Calculated properties

Task: estimate the r²SCAN+rVV10 result for a shorted capacitor of wurtzite Al0.67Sc0.33N (0001) on Pt(111) and under Nb-ended NbN(111) (8 cation planes thick, ordered alloy with zigzag chains of the rarer cation, fcc Pt and rock-salt NbN strained to fit the film, abrupt single-domain model, polarized away from the top interface, at the interface that the polarization points away from) (remark: not checked against measurements; the top electrode is strained by up to 5.0%).
Answer: surface density of contacts between the film's Sc and the electrode's Nb 10.9 per nm², smallest interatomic separation between film-side Sc and electrode-side Nb 3.17 Å and mean interfacial bond length between film Sc and electrode Nb 3.19 Å